Simulation summary

HISS predicts that the C self-interstitial in 4H-SiC (net magnetization 2 μB (q = 0), 1 μB (q = -1), metastable geometry for q = 0) (remark: this method missed its lab check) has a (-/0) CTL above the VBM of 2.87 eV and a (-/0) CTL below the CBM of 0.81 eV.

DFT (r2SCAN) gives a Ga atom (bonded to 5 O; 2.80 Å from the defect) at interstitial H (charge -1; as a hydroxyl; nearest metals Zn at 2.3 Å, Ga at 2.5 Å, In at 2.7 Å, In at 2.7 Å and In at 2.7 Å) in amorphous In-Ga-Zn-O (In:Ga:Zn = 3:2:1) (remark: such values missed their lab check; a learned potential made the glass; it may ionize in a larger cell; metals trap two of the electrons, and in HSE06 such forms are almost never as stable as charge +1; includes a lasting rearrangement of the glass) a C_Q(⁷¹Ga) of 16.4 MHz and an asymmetry parameter η of the electric field gradient tensor of 0.44.

PBE0-D3(BJ)/SMD//B3LYP-D4 with no outer waters gives the aqueous equilibrium [HfF(OH)5]²⁻ + HF ⇌ [HfF2(OH)4]²⁻ + H2O (remark: not checked against measurements, and ωB97M-V/SMD's mean absolute error on binding constants is 8.1 log units) a log10 equilibrium constant (25 °C) of 13.5.

optB88-vdW//rev-vdW-DF2 predicts that CH3C(CH2)(CH3)N(ads) → CH3C(CH2)CH3(ads) + N(ads) on Al-terminated Al3Ta(110) (remark: not checked against measurements) has a ΔE_rxn (species adsorbed separately) of 0.30 eV.

r2SCAN-D4//ωB97X-D3(BJ) predicts that the dissociation of an isolated HfH2F molecule into HfHF and H⁻ upon capture of a free electron (remark: not checked against measurements; a structure keeps a stray imaginary mode) has a thermochemical threshold at 0 K of 2.57 eV.

DFT (r2SCAN) predicts that an O atom (bonded to 2 Ga and 1 Zn; 2.71 Å from the defect) at an O vacancy holding two H (charge +2; as one H on metal and a hydroxyl; the missing O was bonded to 2 Ga and 1 Zn; nearest metals Ga at 1.7 Å, Zn at 1.9 Å, Ga at 2.5 Å, Ga at 3.1 Å and In at 3.5 Å) in amorphous In-Ga-Zn-O (In:Ga:Zn = 1:3:2) (remark: not checked against measurements; a learned potential made the glass; without the cell's charged background, about 0.2 eV higher per unit of positive charge; with the core hole its sign may differ) has a ΔEB(O 1s, initial state) with respect to the pristine-film O average of -0.09 eV and an initial-state contribution to the O 1s binding energy shift, referenced to the same atom with no defect present of -0.22 eV.

LAK on r2SCAN+rVV10 geometries gives 2H-MoSe2:As (P63/mmc, [As] = 6.7×10²⁰ cm⁻³, 2.08% of Se sites) (layered bulk, periodic dopants (q = 0), undoped r2SCAN+rVV10 cell, w/o SOC) (remark: the same calculation in HSE06 missed its lab check) a theoretical carrier-induced bandgap shift at matched hole density (undoped host, uniform neutralising background) of 0.002 eV.

r2SCAN molecular dynamics predicts that one impact of a neutral 8 eV He atom on bare W(100) (incident along the normal, on a line that passes 1.36 Å from W at the top and 1.23 Å from W 1.5 Å below the top, slab at 0 K, depths below the host's highest atom, negative above it) (remark: one trajectory, not a mean) has a distance from the projectile to the nearest atom at 25.4 fs of 1.45 Å, a distance from the projectile to the nearest atom at 31 fs of 1.43 Å, a distance from the projectile to the nearest atom at 38.9 fs of 1.91 Å, a distance from the projectile to the nearest atom at 46.7 fs of 2.13 Å, a distance from the projectile to the nearest atom at 50.3 fs of 2.52 Å and a distance from the projectile to the nearest atom at 57.5 fs of 3.55 Å.

DFT (r2SCAN) predicts that an In atom (neighbours O at 2.05, 2.10, 2.11, 2.11 and 2.18 Å; nearest metal In at 3.20 Å; 2.25 Å from the defect) at an O vacancy (charge +2; the missing O was bonded to 1 In and 2 Ga; nearest metals Ga at 2.0 Å, Ga at 2.1 Å, In at 2.2 Å, Ga at 3.2 Å and In at 3.2 Å) in a-In-Ga-O (cation ratio In:Ga = 3:1) (remark: not checked against measurements; a learned potential made the glass; without the cell's charged background, about 0.2 eV higher per unit of positive charge; with the core hole its sign may differ) has a ΔEB(In 1s, initial state) with respect to the pristine-film In average of -0.17 eV and an initial-state contribution to the In 1s binding energy shift, referenced to the same atom with no defect present of 0.35 eV.

DFT (r2SCAN) predicts that P substituting for Si adjacent to N substituting for O in α-quartz SiO2 (defect charge 0, C1 point symmetry) has a P–N bond length at the defect of 1.517 Å and a total spin moment m_spin of 0 μB.

DFT (r2SCAN) gives an O atom (bonded to 2 Ga and 1 Zn; 2.95 Å from the defect) at an O vacancy holding two H (charge +2; as one H on metal and a hydroxyl; the missing O was bonded to 2 Ga and 2 Zn; nearest metals Ga at 1.8 Å, Zn at 2.6 Å, Zn at 2.9 Å, Ga at 3.0 Å and Zn at 3.1 Å) in a-Ga-Zn-O (cation ratio Ga:Zn = 1:1) (remark: not checked against measurements; a learned potential made the glass; without the cell's charged background, about 0.2 eV higher per unit of positive charge; with the core hole its sign may differ) a ΔEB(O 1s, initial state) with respect to the pristine-film O average of -0.27 eV and an initial-state contribution to the O 1s binding energy shift, referenced to the same atom with no defect present of -0.32 eV.

HSE06 on r2SCAN geometries gives an In atom (bonded to 5 O; to 6 O without the defect; 3.60 Å from the defect) at interstitial H (charge -1; as a hydroxyl; nearest metals Ga at 2.4 Å, Ga at 2.5 Å, Zn at 2.5 Å, Ga at 2.8 Å and In at 2.8 Å) in amorphous InGaZnO4 (cooled at 3 K/ps) (remark: such values missed their lab check, which had only other elements; a learned potential made the glass; the structure isn't a minimum in HSE06; metals trap two of the electrons, and in HSE06 such forms are almost never as stable as charge +1; includes a lasting rearrangement of the glass; the sign means little, as η is near 1) a ¹¹⁵In quadrupole coupling C_Q (eQV_zz/h) of -146 MHz.

DFT (r2SCAN) gives Ti substituting for Si adjacent to Mg substituting for Si in β-Si3N4 (charge -2, C1 symmetry, local vibrational mode: the 2nd highest of 4, mostly of atoms other than the defect's Mg) (remark: may lie within the host's longitudinal optical band) a harmonic vibrational frequency of 1186 cm^-1 and a harmonic wavenumber after ¹⁴N → ¹⁵N isotope substitution at an N site 1.94 Å from the defect Mg atom of 1159 cm^-1.

B2GP-PLYP-D3(BJ)//ωB97X-D3(BJ) gives electron-impact ion-pair formation from gas-phase MoSF giving MoS⁺ and F⁻ (remark: not checked against measurements; spin-contaminated) a thermochemical threshold at 0 K of 9.70 eV.

rev-vdW-DF2 predicts that adsorbed SiBrI on Si-terminated Mo5Si3(110) has a shortest Si–Mo bond length between adsorbate and surface of 2.50 Å, an intramolecular Br–Si bond length of the adsorbed species of 2.28 Å and an intramolecular Si–I bond length of the adsorbed species of 2.51 Å.

rev-vdW-DF2 on r2SCAN+rVV10 geometries predicts that one CH4 molecule in amorphous SiOCN containing 11 atomic percent hydrogen (modeled as Si40O40N18C10H14) (most stable location in one simulation box, center-to-nearest-atom distance in undisturbed glass: 2.76 Å, shortest H···H contact: 2.24 Å) (remark: not checked against measurements; the glass is a bond-switching model) has an incorporation energy E_inc (free-gas reference, negative means bound) of -0.39 eV.

rev-vdW-DF2 predicts that an ordered monolayer of the thiol C11H24OS (R-SH → RS* + ½ H2, R = 11-hydroxyundecyl) on bare Mo(110) (4.77 molecules per nm², 1 per cell) has a number of gauche defects in the tails of 0 per cell, an average number of molecule–surface bonds of 3 per molecule and an average S–Mo bond length (molecule–surface) of 2.47 Å.

transition-state theory on ωB97M-V//r2SCAN+rVV10 predicts that bis(ethylcyclopentadienyl)ruthenium adsorbed on a full inhibitor layer of bis(dimethylamino)dimethylsilane (bound by SiMe2(NMe2)2 + H* → SiC4H12N* + C2H7N; 2.3 per nm²), less one molecule per cell, on hydroxylated monoclinic ZrO2(-111), with 4.5 bridging OH per nm² (1.33 nm² cell) (remark: not checked against measurements; with estimated vibrations) has an Arrhenius desorption activation energy of the intact molecule at 250 °C of 1.23 eV, a log10 of the molecular desorption rate constant in s⁻¹ at 150 °C of 3.6, a log10 of the molecular desorption rate constant in s⁻¹ at 250 °C of 6.4 and a log10 of the molecular desorption rate constant in s⁻¹ at 350 °C of 8.3.

rev-vdW-DF2 gives the reaction 6 Al(CH3CH(CH2)CH3)3(g) + Ru(C6H6)(chd)(g) → RuAl6(s) + chd(g) + C6H6(g) + 17/2 CH3CH(CH3)CH3(g) + 19/2 CH3C(CH2)CH3(g) + 1/2 H2(g) (chd: 1,3-cyclohexadiene) (remark: this method missed its lab check, putting depositions too far uphill) an electronic reaction energy ΔEr of -2.51 eV, a free energy of reaction, ΔGr, at 200 °C and a partial pressure of 1 bar for each gas of -12.80 eV, a free energy of reaction, ΔGr, at 300 °C and a partial pressure of 1 bar for each gas of -14.81 eV and a free energy of reaction, ΔGr, at 400 °C and a partial pressure of 1 bar for each gas of -16.78 eV.

r2SCAN+rVV10//rev-vdW-DF2 predicts that CH3C(C)C(C)CH3* dissociation to CH3C(C)C(C)CH2* + H* at the (0001) surface of ruthenium (remark: not checked against measurements) has a ΔE_rxn (species adsorbed separately) of -0.20 eV.

hybrid DFT (HSE06) predicts that a near-interface Ge vacancy in a pseudomorphic Si0.5Ge0.5/Si(001) heterostructure (7.8 Å from interface 1 on the Si0.5Ge0.5 side, at a site with 2 Ge and 2 Si nearest neighbours) (remark: one site in one model; a nearby site is lower; a lower state of another sort isn't counted; this method missed its lab check; includes rebonding) has a trap energy ET − Ev in Si0.5Ge0.5 band-edge reference, vertical transition -1 → -2 of 0.73 eV, an E(q = -2, geometry of q = -1) − E(q = -2, relaxed geometry) of 0.27 eV, a trap energy ET − Ev in Si0.5Ge0.5 band-edge reference, vertical transition -2 → -1 of 0.25 eV, an E(q = -1, geometry of q = -2) − E(q = -1, relaxed geometry) of 0.22 eV and a mass-weighted structural difference between the equilibrium geometries in charge states -1 and -2 of 8.0 amu^½ Å.

ωB97X-D3(BJ) predicts that gaseous MoH2F⁻ (quintet, anion of: fluorodihydridomolybdenum) has a zero-point vibrational energy (ZPVE) of 0.298 eV.

B3LYP-D4/C-PCM gives the second transition state in the aqueous cleavage of the Ti-N bond of Ti(OH)3-NHTi(OH)3 (a cluster model of the oxidised surface of a nitride of Ti) by HCl (3 further explicit waters, etchant at 1 mol/L, its parts already together, a path on which the metal first binds the new group; at this point: Ti-N breaks) a distance between the central Ti and the leaving N of 3.138 Å and a modulus of the imaginary frequency ωi of 67 cm^-1.

binary-encounter-Bethe (BEB) theory on Hartree-Fock orbitals with an ωB97M-V threshold gives gaseous WCl5(OH2) (name: aquapentachlorotungsten) (remark: not checked against measurements; its ionization threshold is unsure; Hartree-Fock's electronic state may differ from DFT's) an ionization rate constant Kiz for Maxwellian electrons at Te = 2 eV of 3.5e-16 m³/s, an ionization rate constant Kiz for Maxwellian electrons at Te = 3 eV of 3.3e-15 m³/s, an ionization rate constant Kiz for Maxwellian electrons at Te = 5 eV of 2.5e-14 m³/s and an ionization rate constant Kiz for Maxwellian electrons at Te = 10 eV of 1.4e-13 m³/s.

scalar-relativistic PBE0 predicts that the germanium–zirconium neutral-atom pair in isolation (lowest-energy spin-unrestricted solution found) (remark: unlike r2SCAN's) has a Nα − Nβ at R = 1.6 Å of 0.00 and a Nα − Nβ at R = 2.2 Å of 2.

r2SCAN on PBEsol geometries gives site-exchange disorder in IrSi (Pnma, no. 62) (long-range atomic order 0.76, ordered limit 1, random limit 0) (remark: the lattice partly rebuilt itself on relaxing; a cell changed shape, which a film might not allow) a Fermi-level DOS per atom of 0.30 states/(eV atom) and an energy per atom relative to the perfect crystal of 0.242 eV/atom.

r2SCAN+rVV10 gives one triplet O2 molecule in Si27C18O45H54 model of porous organosilicate glass (SiCOH) with two methyls for every three silicon atoms (at the bottleneck of one simulation cell, centered 3 Å from the nearest atom of the unperturbed glass, shortest guest–host contact O···H 2.84 Å) (remark: the glass is a bond-switching model; the search can miss sites where the gas takes an electron or reacts; a lower path may be missing; the top is approximate, as no saddle converged) a length of the activated jump of 2.5 Å, a net displacement of the most displaced host atom in the barrier-crossing event of 0.1 Å, a barrier height of that single hop above the higher of its two minima, at coarser numerical settings of 0.02 eV and a single-hop migration barrier from the deeper site (coarser settings) of 0.02 eV.

r2SCAN-D4/SMD//B3LYP-D4 gives the aqueous cleavage of the Si-N bond of Si(OSi(OH)3)(OH)2-NHSiH3 (a cluster model of nitride with silica on it) by HF2⁻ (3 additional explicit water molecules, 1 M etchant, associative pathway, not the lowest path found) (remark: this method missed its lab check; ωB97M-V's Si-N barriers are far below those from measured etch rates) an overall free-energy barrier ΔG‡ (25 °C, largest climb from the reactants or any earlier minimum) of 38.6 kJ/mol.

hybrid DFT (HSE06) predicts that monoclinic (P21/c) ZrO2 with Al on 18.8% of the cation sites and compensating vacancies on 4.69% of the O sites (stress-free, one quasi-random Zr26Al6O61 cell) has a direction-averaged clamped-strain static permittivity of 19.4, a smallest principal static relative permittivity, strain-clamped of 17.3, an intermediate principal static dielectric constant at constant strain of 20.0 and a highest principal component of the static clamped-strain permittivity of 20.8.

ωB97M-V without VV10//ωB97X-D3(BJ) predicts that gaseous TeO2(OH)2 (name: dihydroxodioxotellurium) has a permanent dipole moment of 2.53 D.

RPBE//rev-vdW-DF2 gives the reaction Ni(tmeda)* → Ni(CH3N(CH3)CH2CHN(CH3)CH3)* + H* on Si-terminated NiSi2(111) (tmeda: tetramethylethylenediamine) an activation barrier relative to the adsorbed reactant of 1.09 eV.

ωB97M-V//ωB97X-D3(BJ) predicts that gaseous Ni(C2Me2)(CO)3 (name: (2-butyne)tricarbonylnickel) (remark: not checked against measurements; the double hybrid and the other functionals disagree) has a vertical ionization potential of 7.20 eV and an AIE of 6.66 eV.